First-principles data

Sc8CN3S3 (R-3m) / r2SCAN / nearest neighbours (Sc–N): 2.26 Å / nearest neighbours (Sc–C): 2.29 Å / nearest neighbours (Sc–S): 2.57 Å
ScNi4 (C2/m) / r2SCAN / nearest neighbours (Ni–Ni): 2.34 Å / nearest neighbours (Sc–Ni): 2.70 Å
BaAlNbO5 (C2/c) / r2SCAN shifted to the HSE06 gap / refractive index at long wavelengths: 1.98 / electronic permittivity: 3.92 / refractive index at 589 nm: 2.03 / birefringence at long wavelengths: 0.048 / birefringence at 589 nm: 0.053 / Abbe number: 27
La3Ag2Zn (P4/mmm) / r2SCAN / magnetic moment: 0.00 μB per atom